DFT results

DFT (r2SCAN) predicts that molybdenum impurity at the (20-21)[1-210] symmetric tilt boundary in hexagonal close-packed ruthenium (substituting for Ru 3.5 Å from the boundary plane, one solute atom per 0.72 nm²) (remark: this method missed its lab check) has a segregation energy relative to a substitutional site in bulk Ru (negative = favorable segregation) of -0.05 eV.
RPBE//rev-vdW-DF2 predicts that the reaction AlH3(N(CH3)3)* → AlH3* + N(CH3)3* on Al/Ni-terminated NiAl(110) precovered with 8.5 CO per nm² (0.94 nm² cell) (remark: only an estimate, as no saddle converged) has a TS energy vs. gas-phase reactant of 1.45 eV.
r2SCAN+rVV10 predicts that an m-ZrO₂ (111) slab in vacuum (P21/c, 2 cation layers) (with 4 H2O taken up on each face per 49 Å² cell) (remark: not checked against measurements; sensitive to the arrangement of H; the k-mesh can miss a band edge) has a VBM depth below the mean vacuum level of the two faces of 6.51 eV, an EA (average of both surfaces) of 1.93 eV and a calculated E_g (counting any surface states) of 4.6 eV.
r2SCAN+rVV10//rev-vdW-DF2 gives the reaction H2* → 2 H* on Mo(110) (remark: not checked against measurements) a ΔE_r (each adsorbed species calculated separately) of -1.13 eV.
r2SCAN+rVV10 predicts that the reaction O-Ru(EtCp)* + H2O + H2O → O-Ru(OH)* + EtCpH + H2O (co-reactant's ligand exchange; following O-H* + Ru(EtCp)(dmpd) → O-Ru(EtCp)* + Hdmpd; the grafted Ru is bonded to one O and one OH of the surface; dmpd = 2,4-dimethylpentadienyl) on hydroxylated (101) surface of α-cristobalite SiO₂, 4.9 OH nm⁻², all single silanols (1.63 nm² cell) has a TS bond length r(Ru–C), longest of 5 bonds broken in the reaction of 2.15 Å and a ν_i(TS), lower bound of 868 1/cm.
HSE06 on r2SCAN geometries gives interstitial H (charge 0; as H on metal; nearest metals Zn at 1.8 Å, Zn at 1.8 Å, In at 2.1 Å, Zn at 2.9 Å and In at 3.5 Å) in a-In–Ga–Zn–O with cation ratio In:Ga:Zn = 5:1:6 (remark: not checked against measurements; a learned potential made the glass; the structure isn't a minimum in HSE06; this form is never the stable one in HSE06) a square root of the second central moment of the full EPR spectrum due to In, Ga and H hyperfine interactions of 25.2 mT, a standard deviation of the full EPR spectrum due to In, Ga and H hyperfine splittings excluding the largest-contributing nucleus of 14.5 mT and a fractional spin participation ratio in a supercell of approximately 160 atoms of 0.051.
PBEsol ΔSCF on HSE06 geometries predicts that an O atom (bonded to 2 Si at 1.65 to 1.66 Å with an angle of 141°; 2.1 Å from the defect's centre; 0.1 Å into the Si from the Si/SiO2 interface at the channel's upper face) at a Si dangling bond (backed by two Si and one O) with added F (charge 0; 0.2 Å into the Si from the Si/SiO2 interface at the channel's upper face) in a stack of HfO2/SiO2 on Si(001) (remark: atoms' shifts narrowly missed their lab check; one small model of the interface) has an O 1s binding energy shift with respect to the same atom without the defect of 0.16 eV, an initial-state term of ΔE_B(O 1s) relative to the same atom in the defect-free model of 0.16 eV and a final-state relaxation contribution to the O 1s BE shift vs. the same atom with no defect of 0.00 eV.
r2SCAN+rVV10 gives a C atom (bonded to H, 2 C and Mg; one of 7 alike) of intact adsorbed MgCp2 on Si(100)-(2×1):H,NH₂ with one of each on every dimer and all NH₂ along the same edge of the row (coverage 0.85 per nm²) (remark: partly dissociated, with a bond stretched by over 18%) a d_C-H of 1.08 Å, a C–C bond length of 1.41 Å, a d_C-Mg of 2.48 Å and a perpendicular height above the outermost heavy atom of the adsorbate-free substrate of 3.4 Å.
rev-vdW-DF2 predicts that Pt(CH₃)₂ dissociation into Pt(CH₃) and CH₃ on the Si-terminated (011) surface of PtSi (lattice axes b < a < c) (remark: this method puts whole depositions too far uphill; a pose with a barely broken bond is lower) has a ΔE_r (each adsorbed species calculated separately) of -0.85 eV.
HSE06 at r2SCAN's lattice gives the lithium–hydrogen complex (Li_Zn–Hᵢ) in IGZO (InGaZnO₄) (P2/m, no. 10) (Ga and Zn ordered in rows, charge 0, C1 symmetry) a d(H–O) at the defect of 0.993 Å, a H···O distance from the defect H atom to the nearest acceptor it points toward of 1.689 Å and a d(Li–H) at the defect of 1.827 Å.
r2SCAN on HSE06 geometries gives La on Hf's site in HfZrO4 (Pc) (polar orthorhombic phase, Hf and Zr in alternate (001) planes, charge +2, spin 3/2, about C1 symmetry, nucleus: O with 1 O at 2.08 Å, 1 Hf at 2.11 Å, 1 Zr at 2.11 Å and 1 La at 2.32 Å, 5.2 Å from the atom with the most spin) (remark: a lower, rearranged state exists; the defect's images may have set the spin's place) a ¹⁷O C_Q of -7.97 MHz and a local spin population from Voronoi analysis of 0.490 electrons.
CCSD(T)//ωB97X-D3(BJ) predicts that gaseous ReO(OH) (name: hydroxooxorhenium) (remark: not checked against measurements) has a vertical ionization energy of 8.40 eV, an ionization energy (adiabatic) of 8.39 eV, a vertical electron affinity of 1.51 eV, an adiabatic electron affinity E_ea of 1.80 eV and a negative-ion vertical detachment energy of 1.98 eV.